Compound  System  Theory  Height gain of the CuI after 23.03 fs [Å]  Height gain of the CuI after 46.46 fs [Å]  Height gain of the CuI after 66.68 fs [Å]  Height gain of the CuI after 92.21 fs [Å]  Height gain of the CuI after 125.94 fs [Å]  Height gain of the CuI after 153.1 fs [Å]
copper (111) (clean starting surface, added iodine coverage 6.1 nm⁻²)  recoil ejection of CuI from the surface, recoil of 5.973 eV along the outward normal given to the entire CuI group with the ligands it shares with neighbours, 9 Cu–Cu and 2 I–Cu surface bonds, Cu 2.22 Å beneath the top atom, cell area 0.66 nm², 0 K, one trajectory  r2SCAN molecular dynamics  0.560  1.08  1.51  2.00  2.59  3.01